compound  symmetry  functional  E(VB) − E(VB−1) in the spin channel of the valence-band maximum [eV]
WZn2AgO6  C2/m  r²SCAN  0.64
CrLi2O3  C2/c  r2SCAN+U  0.41